compound & space group & case & functional & remark & result \\
\hline
ZrN & Fm-3m & O trapped at a vacancy of N, O next to 6 Zr & r²SCAN+rVV10 on rescaled r²SCAN geometries & not checked against measurements & Eb of interstitial O to the vacancy (no ZPE, Eb > 0 for attraction) 4.09 eV; trapping energy of interstitial oxygen at the vacancy (positive if trapping is favourable, including r2SCAN zero-point energy) 4.15 eV \\
TiTaN2 & I41/amd & O trapped at a vacancy of N, O next to 3 Ta and 3 Ti and 2 N & PBEsol on rescaled r²SCAN geometries & not checked against measurements; the real crystal is probably full of vacancies, unlike this ideal one & Eb of interstitial O to the vacancy (no ZPE, Eb > 0 for attraction) 5.14 eV; trapping energy of interstitial oxygen at the vacancy (positive if trapping is favourable, including r2SCAN zero-point energy) 5.21 eV \\
ZrC & Fm-3m & O trapped at a vacancy of C, O next to 6 Zr & DFT-r2SCAN & not checked against measurements & Eb of interstitial O to the vacancy (no ZPE, Eb > 0 for attraction) 4.51 eV; Eb of interstitial O to the vacancy (with ZPE, Eb > 0 for attraction) 4.51 eV \\